Computed values

Q: What does r2SCAN+rVV10 give for the reaction O-H* + TaCl5 → O-TaCl4* + HCl (first ligand exchange) on amorphous HfO2 with 6.7 OH per nm² (1.19 nm² cell) (remark: this method missed its lab check on barriers; a higher saddle may lie on the way; one patch of a glass that a learned potential made; the saddle covers only a later part of the step; the saddle covers only part of the step; the saddle may be that of another motion)?
A: The barrier for the back reaction of the adsorbed products is 0.84 eV.

Task: estimate the ωB97M-V//r2SCAN+rVV10 result for the ligand transfer O* + BF3 → O-BF2* + F*, which hands F to a top Zn atom (originally bonded to 3 O) on clean wurtzite ZnO(101̄0) surface (1.34 nm² supercell) (remark: not checked against measurements; a higher saddle may lie on the way; the saddle covers only part of the step).
Answer: backward reaction barrier 0.12 eV

Task: estimate the RPBE//r2SCAN+rVV10 result for the reaction O-AlMe(OiPr)* + O3 → O-Al(OiPr)(OOOMe)* (oxidant's insertion; following O-H* + AlMe2(OiPr) → O-AlMe(OiPr)* + CH4; the grafted Al is bonded to one O and one OH of the surface) on hydroxylated α-Al2O3(0001), with 15.3 bridging OH per nm² (1.37 nm² cell) (remark: not checked against measurements; a barrierless path may exist; a higher saddle may lie on the way; a lower path may exist; its electronic state is in doubt; one determinant describes ozone poorly; the saddle covers only a later part of the step; the saddle covers only part of the step; the saddle may be that of another motion).
Answer: backward reaction barrier 2.04 eV

Task: estimate the HISS result for an ordinary bond between two Si atoms near the SiO₂/Si(001) boundary in model 2 (1.9 Å into the Si from interface 1, total charge 0, reaction: Si-Si + NH3 → Si-NH2 + H-Si) (remark: one path at one site in one model; an end point may not be fully relaxed; more than one step, with one saddle converged; not checked against measurements).
Answer: activation energy for the reverse reaction, Ea,r 2.17 eV